First-principles data

α-quartz SiO₂(0001) slab terminated with 9.7 fluorine atoms per nm², etch step (*O)SiF3 + *Si-F → *O-*Si + SiF4(g) (SiF4 leaving, with a neighbour's F; once the site has reacted with 1 HF), 1.44 nm² cell; r2SCAN+rVV10 (remark: charges from the smooth valence density); Bader charge of the reacting O atom at the transition state -1.62 e; Bader charge of the reacting F atom at the transition state -0.85 e